monoclinic hafnium dioxide (P2₁/c), N atom occupying an O lattice site (NO), 3-fold Hf-coordinated O site, mean distance 2.08 Å, total magnetic moment 1 μB for q = 0 and 0 μB for q = -1, metastable configuration for q = -1 by DD-r²SCAN (remark: one charge is never the lowest (negative U); the host also self-traps holes; such barriers missed their lab check, and real ones can be far lower) -> Marcus capture barrier (hole capture at charge -1) 0.45 eV